Calculated properties

C₂H₃AgClN (P2₁/m), at 1.5 GPa; r2SCAN+D3(BJ); V/N: 12 A^3/atom
sodium beryllium antimonide NaBeSb (P6̄m2); r2SCAN; mh* (harmonic average over directions): 0.410 m₀
Ge₅Si₂C (Cmm2), at 8 GPa; r2SCAN; calculated band gap: 0.0 eV
intermetallic CoRhFeGa (Pmmm); r2SCAN; magnetic moment per atom: 1.2 μB/atom
Hf2Pd3Ag (P4mm); LDA; DOS near EF (about ±0.4 eV): 0.420 states/eV per atom
barium copper phosphide BaCuP (P6₃/mmc); PBEsol+D3(BJ); calculated band gap: 0.0 eV
cadmium carbodiimide (CdCN₂) (R3̄m), +3.6% shear strain between [11-20] and [1-100]; DSH; calculated band gap: 4.5 eV
AlZr3 (Pmm2), on the lattice of MgZr3; r2SCAN; mean nearest-neighbour distance: 3.124 Å; mean distance d_avg of the 12 nearest atoms from the Al site: 3.182 Å